{"formula": "cubic HfN", "sg": "Fm-3m", "case": "Ga on the N site, element-rich limits at μi = μi(pure element) or where a vacancy formation energy reaches zero, other compounds neglected", "xc": "PBEsol on r2SCAN geometries", "remark": "not checked against measurements", "solution energy of Ga under Hf-rich conditions, relative to bulk Ga [eV]": 3.50, "solution energy of Ga under N-rich conditions, relative to bulk Ga [eV]": 5.40}
{"formula": "hexagonal TiB2", "sg": "P6/mmm", "case": "Fe on the Ti site", "xc": "PBEsol on r2SCAN geometries", "remark": "not checked against measurements; may not be converged with the cell's size", "solution energy of Fe relative to bulk Fe and bulk Ti [eV]": 3.78}
{"formula": "excess Y atom in non-crystalline TaC", "case": "atom relaxed after insertion at the largest voids, unweighted mean over sites", "xc": "PBEsol on r2SCAN geometries", "remark": "not checked against measurements; a learned potential made the glass; an estimate, as the glass settled further at some sites; the glass settled further at some sites", "heat of solution relative to bulk Y [eV]": -1.55}
{"formula": "hexagonal NbN", "sg": "P-6m2", "case": "Ni on the N site, element-rich limits at μi = μi(pure element) or where a vacancy formation energy reaches zero, other compounds neglected", "xc": "RPBE on r2SCAN geometries", "remark": "not checked against measurements", "solution energy of Ni under Nb-rich conditions, relative to bulk Ni [eV]": 4.57, "solution energy of Ni under N-rich conditions, relative to bulk Ni [eV]": 6.48}